compound	symmetry	functional	mean bond length at the Al site for 6-fold coordination [Å]
ordered YAl₀.₇₅Ga₀.₂₅O₃	P-1	HSE06	1.915